Calculated properties

Measurements on ZnAs2 (P21/c) find a formation enthalpy of -41.8 kJ/mol (single crystal, 298.15 K). Calculations on tetragonal ZnAs2 [I4122, no. 98] with r²SCAN yield a formation energy of -0.15 eV/atom.
With HSE, we obtain for monoclinic ZnGePSb [Cc, no. 9] a formation energy of -0.14 eV/atom.